Simulation summary

| formula | space group | method | result |
|---|---|---|---|
| SiN | P-3m1 | r2SCAN | magnetic moment 0.0 μB per atom |
| Na7BaUP | P4/nmm | r2SCAN | crystal density 2.54 g/cm³; decomposition energy (negative if stable) 64 meV per atom; cohesive energy of the solid 2.08 eV atom⁻¹ |
| Ag3F8 | P21/c | r2SCAN | maximum local magnetic moment 0.52 μB; net magnetization 0.00 T; ferromagnetic stabilization energy relative to the lowest competing magnetic order -2 meV per magnetic atom |
| Na1 O1 Rb1 | P4/nmm | r2SCAN+rVV10 | crystal density 3.96 g/cm³; decomposition energy (negative if stable) -17 meV per atom; cohesive energy of the solid 2.87 eV atom⁻¹ |